{"formula": "Hf3Ga2Al4", "sg": "C2/m", "xc": "DFT-r2SCAN", "real permittivity ε′ at 633 nm": 3.6, "dielectric loss factor ε″ at 633 nm wavelength": 23}
{"formula": "TiSnSe2", "sg": "P63/mmc", "xc": "DFT-r2SCAN", "real permittivity ε′ at 633 nm": 1.8, "dielectric loss factor ε″ at 633 nm wavelength": 15}
{"formula": "SrIr3Sn2", "sg": "P6/mmm", "xc": "DFT-r2SCAN", "real permittivity ε′ at 633 nm": -3.3, "dielectric loss factor ε″ at 633 nm wavelength": 17}
{"formula": "TbRh2Si2", "sg": "I4/mmm", "xc": "DFT-r2SCAN", "real permittivity ε′ at 633 nm": -2.5, "dielectric loss factor ε″ at 633 nm wavelength": 17}
{"formula": "NiRuSi2", "sg": "P21", "xc": "DFT-r2SCAN", "real permittivity ε′ at 633 nm": 18, "dielectric loss factor ε″ at 633 nm wavelength": 14}
{"formula": "SrRhPtGa2", "sg": "I-4m2", "xc": "DFT-r2SCAN", "real permittivity ε′ at 633 nm": -3.5, "dielectric loss factor ε″ at 633 nm wavelength": 22}
{"formula": "CaAuGa4", "sg": "Cmcm", "xc": "DFT-r2SCAN", "real permittivity ε′ at 633 nm": -13, "dielectric loss factor ε″ at 633 nm wavelength": 29}
{"formula": "Sc5In2Si2", "sg": "Cmce", "xc": "DFT-r2SCAN", "real permittivity ε′ at 633 nm": -0.06, "dielectric loss factor ε″ at 633 nm wavelength": 17}
{"formula": "Sc4MgPdGa2", "sg": "R-3m", "xc": "DFT-r2SCAN", "real permittivity ε′ at 633 nm": -0.83, "dielectric loss factor ε″ at 633 nm wavelength": 20}
{"formula": "Sn4Bi2Sb", "sg": "R-3m", "xc": "r2SCAN+rVV10", "real permittivity ε′ at 633 nm": -41, "dielectric loss factor ε″ at 633 nm wavelength": 16}
{"formula": "YPt2Ge2", "sg": "P4/nmm", "xc": "DFT-r2SCAN", "real permittivity ε′ at 633 nm": -4.4, "dielectric loss factor ε″ at 633 nm wavelength": 14}
{"formula": "NiPt3Al4", "sg": "R3", "xc": "DFT-r2SCAN", "real permittivity ε′ at 633 nm": 1.7, "dielectric loss factor ε″ at 633 nm wavelength": 17}
{"formula": "LaAu3Zn2", "sg": "Cmcm", "xc": "DFT-r2SCAN", "real permittivity ε′ at 633 nm": -5.9, "dielectric loss factor ε″ at 633 nm wavelength": 18}
{"formula": "Ca2ScRh5Si2", "sg": "P4/mbm", "xc": "DFT-r2SCAN", "real permittivity ε′ at 633 nm": -2.1, "dielectric loss factor ε″ at 633 nm wavelength": 14}
{"formula": "Ta4W3Mo4", "sg": "C2/m", "xc": "DFT-r2SCAN", "real permittivity ε′ at 633 nm": -3.9, "dielectric loss factor ε″ at 633 nm wavelength": 25}
{"formula": "NbNi5Ga4", "sg": "P4/mmm", "xc": "DFT-r2SCAN", "real permittivity ε′ at 633 nm": -0.39, "dielectric loss factor ε″ at 633 nm wavelength": 12}
{"formula": "RhPt14Sb", "sg": "Cmmm", "xc": "DFT-r2SCAN", "real permittivity ε′ at 633 nm": -20, "dielectric loss factor ε″ at 633 nm wavelength": 20}
{"formula": "TbCoGa5", "sg": "P4/mmm", "xc": "DFT-r2SCAN", "real permittivity ε′ at 633 nm": 8.2, "dielectric loss factor ε″ at 633 nm wavelength": 23}
{"formula": "CaNi4Ga", "sg": "Cmmm", "xc": "DFT-r2SCAN", "real permittivity ε′ at 633 nm": -6.0, "dielectric loss factor ε″ at 633 nm wavelength": 19}
{"formula": "Rb3Ag2PbCl9", "sg": "P-3m1", "xc": "r2SCAN+rVV10", "real permittivity ε′ at 633 nm": -0.09, "dielectric loss factor ε″ at 633 nm wavelength": 1.4}
{"formula": "La5Zn2Sn5", "sg": "C2/m", "xc": "DFT-r2SCAN", "real permittivity ε′ at 633 nm": 2.5, "dielectric loss factor ε″ at 633 nm wavelength": 18}
{"formula": "Sr6As3O2", "sg": "I4/mmm", "xc": "r2SCAN+rVV10", "real permittivity ε′ at 633 nm": 4.7, "dielectric loss factor ε″ at 633 nm wavelength": 0.84}
{"formula": "Mg12RhCu6", "sg": "Im-3", "xc": "DFT-r2SCAN", "real permittivity ε′ at 633 nm": -22, "dielectric loss factor ε″ at 633 nm wavelength": 16}
{"formula": "TaMoFe", "sg": "P4/nmm", "xc": "DFT-r2SCAN", "real permittivity ε′ at 633 nm": 4.5, "dielectric loss factor ε″ at 633 nm wavelength": 29}
{"formula": "Ta2MoB6", "sg": "P6/mmm", "xc": "DFT-r2SCAN", "real permittivity ε′ at 633 nm": -14, "dielectric loss factor ε″ at 633 nm wavelength": 20}
{"formula": "Hf2ZrSe", "sg": "Cmcm", "xc": "DFT-r2SCAN", "real permittivity ε′ at 633 nm": 0.94, "dielectric loss factor ε″ at 633 nm wavelength": 24}
{"formula": "BaPd6Si4", "sg": "P-6m2", "xc": "DFT-r2SCAN", "real permittivity ε′ at 633 nm": -2.6, "dielectric loss factor ε″ at 633 nm wavelength": 10}
{"formula": "Rh7Al3", "sg": "C2/m", "xc": "DFT-r2SCAN", "real permittivity ε′ at 633 nm": -7.6, "dielectric loss factor ε″ at 633 nm wavelength": 29}
{"formula": "NbV2C", "sg": "Cmcm", "xc": "DFT-r2SCAN", "real permittivity ε′ at 633 nm": 6.5, "dielectric loss factor ε″ at 633 nm wavelength": 25}
{"formula": "ordered Hf0.125Zr0.75Ti0.125", "sg": "Amm2", "xc": "DFT-r2SCAN", "real permittivity ε′ at 633 nm": -4.4, "dielectric loss factor ε″ at 633 nm wavelength": 29}
{"formula": "HfVPt6", "sg": "P4/mmm", "xc": "DFT-r2SCAN", "real permittivity ε′ at 633 nm": 16, "dielectric loss factor ε″ at 633 nm wavelength": 33}
{"formula": "Sc3Pt3Al2", "sg": "P63/mcm", "xc": "DFT-r2SCAN", "real permittivity ε′ at 633 nm": -2.5, "dielectric loss factor ε″ at 633 nm wavelength": 16}